First-principles data

When the cobalt-containing Σ = 7 (321)[-111] symmetrical tilt boundary in face-centred cubic Ir (solute coverage 1.21 atoms/nm²) is calculated with RPBE (remark: the same calculation in r2SCAN missed its lab check), the segregation energy from its most stable site in bulk Ir (negative if bound) (most stable site) is -0.05 eV.